Computed values

Crystal, Case, Functional, Remark, "Core-level Hf 4f7/2 binding energy (from the vacuum level of the adsorbate-free surface, calibrated to one measured line) [eV]"
bare monoclinic HfO2(001), "surface Hf atom (bonded to 4 O, and to O of the adsorbate; 0.9 Å below the adsorbate-free surface's top heavy atom) beside reacted HCOOH (split into CHO2 (on Hf) and H (on O)), coverage 0.95 per nm²", HSE06 ΔSCF on r2SCAN+rVV10 geometries, "its lab check passed, but had no case like this; the surface is metastable, as it has a lower form; its calibration, in a metal, may not carry over; other products may be lower; less sure for a transition metal in a compound", 22.25